According to PET-OMat-S (machine-learned potential), B$_2$Co$_2$LaP$_3$Y$_2$ [I4/mmm] has a lowest optical phonon at the zone centre (negative if imaginary) of -28.71 cm⁻¹.
According to PET-OMat-S (machine-learned potential), CoMg$_3$O$_6$ [R$\bar{3}$] has a lowest optical phonon at the zone centre (negative if imaginary) of 134.7 cm⁻¹.